According to r²SCAN, the N-N pair (N_i–N_i) in Ga1 N1 (charge +1, C1 symmetry, local vibrational mode: the highest of 7, shared by the defect's N and N) has a mode kinetic energy fraction on one of the two defect N atoms of 0.54, a fractional contribution to the mode's kinetic energy from the defect's other nitrogen atom of 0.38, a kinetic energy distribution (KED) fraction of the mode for N at 1.40 Å from the defect N (higher-share atom of 2) of 0.04, a fraction of the mode's kinetic energy on an N atom 1.40 Å from the defect N (smaller fraction of 2 such atoms) of 0.04 and an angle of the mode eigenvector to the crystallographic c axis at one of the defect's two nitrogen atoms of 46 °.